Calculated properties

monoclinic C4H4ClN3 [No. 14] was studied in r²SCAN+rVV10, where its calculated band gap equals 3.8 eV.
trigonal Ba3AlSb2O9 [No. 164] was studied in r²SCAN, where its calculated band gap equals 0.0 eV.
Co2Mn3Ti(PO4)6 [P1] was studied in r²SCAN+U, where its calculated band gap equals 0.8 eV.
CaZnO2 [Pnma] was studied in HSE06, where its calculated band gap equals 3.8 eV.